Calculated properties

At the DFT-HSE06 level, a neutral germanium vacancy defect (next to 2 Ge and 2 Si) in CGe$_{3}$Si$_{8}$ [#8] (36-atom host supercell, chemical potentials taken from the elemental phases) (remark: doubtful: it includes the strain energy of another functional's geometry) shows an energy of formation of 1.91 eV.

At the rMS-RPBEl level, a neutral sulfur vacancy defect (2-fold site) in Bi$_{2}$GeMnS$_{6}$ [#146] (30-atom host supercell, chemical potentials taken from the elemental phases) (remark: not the ground state; doubtful: it includes the strain energy of another functional's geometry) shows an energy of formation of 0.12 eV.

According to r2SCAN+SOC, neutral bismuth on the scandium site (site 2 of 3) in BiSc$_{5}$Te$_{4}$ [#71] (30-atom host supercell, chemical potentials taken from the elemental phases) (remark: doubtful: it includes the strain energy of another functional's geometry) has an energy of formation of 2.90 eV.

At the DFT-r2SCAN level, a neutral Co interstitial in SrCoAsO6 [P312] (27-atom cell, from the pure elements) shows an energy of formation of -4.44 eV.

According to DFT-PBEsol, a neutral sulfur interstitial in S$_{5}$Te$_{2}$Zn$_{7}$ [#8] (28-atom host supercell, chemical potentials taken from the elemental phases) (remark: doubtful: it relaxed to a cell whose proportions differ from the given one's by over 8%) has an energy of formation of 1.68 eV.

According to SOGGA, a neutral iridium vacancy defect (8-fold site) in Ga$_{2}$Ir$_{3}$La$_{3}$ [#11] (32-atom host supercell, chemical potentials taken from the elemental phases) (remark: doubtful: it includes the strain energy of another functional's geometry) has an energy of formation of 1.10 eV.

According to DFT-r2SCAN, a neutral gadolinium vacancy defect (site 2 of 4) in Gd$_{4}$O$_{9}$Sr$_{3}$ [#146] (32-atom host supercell, chemical potentials taken from the elemental phases) (remark: doubtful: it includes the strain energy of another functional's geometry) has an energy of formation of 11.78 eV.

At the SG4 level, a neutral copper vacancy defect (site 3 of 7) in Cu$_{14}$GeZn [#38] (48-atom host supercell, chemical potentials taken from the elemental phases) (remark: doubtful: it includes the strain energy of another functional's geometry) shows an energy of formation of 1.27 eV.

At the MACE-MPA-0 (machine-learned potential) level, a neutral plutonium vacancy defect (15-fold site) in B$_{2}$CPu [#166] (24-atom host supercell, chemical potentials taken from the elemental phases) shows an energy of formation of 4.17 eV.

According to DFT-r2SCAN, a neutral Sc-on-V antisite in ScV2B6 [P6/mmm] (27-atom cell, from the pure elements) has an energy of formation of -0.38 eV.

According to DFT-PBEsol, the neutral xenon interstitial in BaF$_{6}$MnZn [#149] (27-atom host supercell, chemical potentials taken from the elemental phases) has an energy of formation of 2.04 eV.

At the DFT-r2SCAN level, a neutral oxygen vacancy defect (site 3 of 4) in MgO$_{7}$Zn$_{6}$ [#44] (28-atom host supercell, chemical potentials taken from the elemental phases) shows an energy of formation of 4.15 eV.

At the rev-vdW-DF2 level, a neutral Te vacancy (site 1 of 5) in Sn2Ge5Se2Te5 [Cm] (42-atom cell, from the pure elements) (remark: doubtful: it includes the strain energy of another functional's geometry) shows an energy of formation of 2.56 eV.

At the DFT-r2SCAN level, neutral arsenic on the phosphorus site (site 2 of 3) in As$_{4}$Ga$_{6}$InP$_{3}$ [#160] (42-atom host supercell, chemical potentials taken from the elemental phases) shows an energy of formation of 0.19 eV.

According to DFT-PBEsol, a neutral tungsten vacancy defect (site 1 of 4) in MoN$_{6}$TaW$_{4}$ [#156] (48-atom host supercell, chemical potentials taken from the elemental phases) has an energy of formation of 1.41 eV.

According to DFT-r2SCAN, a neutral Sn vacancy (site 1 of 2) in SnSi6 [Cm] (42-atom cell, Sn-rich) (remark: doubtful: it includes the strain energy of another functional's geometry) has an energy of formation of 2.26 eV.

According to r2SCAN+D3(BJ)+SOC, a neutral Rh vacancy in YTi2Rh2 [I4/mmm] (25-atom cell, from the pure elements) (remark: doubtful: it includes the strain energy of another functional's geometry) has an energy of formation of 3.79 eV.

At the DFT-r2SCAN level, a neutral Pd interstitial in Pd3S4 [Fd-3m] (56-atom cell, S-rich) (remark: doubtful) shows an energy of formation of 1.49 eV.

At the LAK level, neutral copper on the iridium site in CuIrO$_{4}$ [#109] (24-atom host supercell, chemical potentials taken from the elemental phases) (remark: doubtful: it includes the strain energy of another functional's geometry) shows an energy of formation of 2.67 eV.

At the LAK level, a neutral zirconium vacancy defect in BCrZr [#129] (24-atom host supercell, chemical potentials taken from the elemental phases) (remark: doubtful: it includes the strain energy of another functional's geometry) shows an energy of formation of 4.76 eV.

At the DFT-PBEsol level, a neutral Ba vacancy in Ba2VN3 [Cmcm] (36-atom cell, from the pure elements) shows an energy of formation of 4.64 eV.

At the DFT-PBEsol level, a neutral rhodium vacancy defect in Mg$_{2}$Rh [#139] (27-atom host supercell, Mg-rich regime) shows an energy of formation of 0.44 eV.

At the DFT-r2SCAN level, a neutral carbon interstitial in C$_{4}$Hf$_{3}$Nb [#65] (32-atom host supercell, chemical potentials taken from the elemental phases) shows an energy of formation of 4.62 eV.

At the r2SCAN+SOC level, the neutral hydrogen interstitial in Ga$_{3}$In$_{5}$Te$_{8}$ [#139] (32-atom host supercell, chemical potentials taken from the elemental phases) (remark: doubtful: it includes the strain energy of another functional's geometry) shows an energy of formation of 0.37 eV.

According to DFT-HSE06, neutral copper on the lanthanum site in Cu$_{2}$GaLaSn [#129] (30-atom host supercell, chemical potentials taken from the elemental phases) (remark: doubtful: it includes the strain energy of another functional's geometry) has an energy of formation of 4.14 eV.

According to DFT (LDA), a neutral germanium vacancy defect (site 4 of 4) in Ge$_{3}$Si$_{4}$ [#119] (28-atom host supercell, Ge-rich regime) (remark: doubtful: it includes the strain energy of another functional's geometry) has an energy of formation of 3.55 eV.

At the DFT-PBEsol level, a neutral calcium vacancy defect (next to 3 Au and 4 Pt) in AuCa$_{2}$Pt [#38] (24-atom host supercell, chemical potentials taken from the elemental phases) shows an energy of formation of 3.17 eV.

At the PET-MAD-S 1.6 (machine-learned potential) level, a neutral Sn-on-S antisite in Pb3SnSSe3 [Amm2] (32-atom cell, from the pure elements) shows an energy of formation of 2.33 eV.

According to DFT-r2SCAN, a neutral carbon vacancy defect (next to 6 Zr) in C$_{2}$Hf$_{3}$N$_{4}$Zr$_{3}$ [#156] (36-atom host supercell, chemical potentials taken from the elemental phases) has an energy of formation of 1.96 eV.

According to AM05, a neutral titanium vacancy defect (site 2 of 4) in N$_{8}$Ti$_{7}$Zr [#65] (32-atom host supercell, chemical potentials taken from the elemental phases) (remark: doubtful: it includes the strain energy of another functional's geometry) has an energy of formation of 4.49 eV.

According to DFT-HSE06, a neutral antimony vacancy defect (next to 1 Ga and 3 In) in As$_{3}$GaIn$_{4}$Sb$_{2}$ [#8] (30-atom host supercell, chemical potentials taken from the elemental phases) (remark: doubtful: it includes the strain energy of another functional's geometry) has an energy of formation of 2.12 eV.

According to WC, neutral titanium on the indium site in C$_{2}$InMgTi$_{4}$ [#187] (32-atom host supercell, chemical potentials taken from the elemental phases) (remark: doubtful: it includes the strain energy of another functional's geometry) has an energy of formation of 1.28 eV.